Simulation summary

## molybdenum (Mo) [Im-3m, #229], cleavage fracture on a (100) plane decorated with Y_Mo substitutional defects, 1 Y per 4 primitive in-plane unit cells (planar density 2.52 × 10¹⁴ cm⁻²), electrically neutral cell, fracture plane between layers initially 1.58 Å apart
PBEsol on rescaled r2SCAN geometries results
remark: the same calculation in r2SCAN missed its lab check; may be of another magnetic state
segregation energy per Y atom from the bulk to the relaxed fracture surface (negative for an embrittler): -3.38 eV
relative change in relaxed W_sep vs. the pure crystal: -19.5 %